First-principles data

We ran r2SCAN on Ru2NiAl3 (P4/mmm) (-1.6% uniaxial strain along [001]) and found that its density of electronic states g(E) within roughly 0.2 eV on either side of the Fermi level is 0.542 states/eV per atom, its elastic strain energy is 2.951 meV/atom and its uniaxial stress σ (positive in tension) is -4.446 GPa.